GaAl7Ir2Ba2 [P2/m, #10] was studied in PBEsol (remark: without LO-TO splitting), where its highest phonon wavenumber at q = 0 (without LO–TO splitting) equals 474 cm^-1.
Mg3Ir4Si [I4/mmm, #139] was studied in PBEsol (remark: without LO-TO splitting), where its highest phonon wavenumber at q = 0 (without LO–TO splitting) equals 396 cm^-1.